Calculated properties

When NaCdSbS$_{3}$ (space group C2/c, #15) is calculated with r2SCAN meta-GGA, the avg. Bader charge (Na) is 0.87 e, the avg. Bader charge (Cd) is 0.99 e, the avg. Bader charge (Sb) is 1.23 e and the avg. Bader charge (S) is -1.03 e.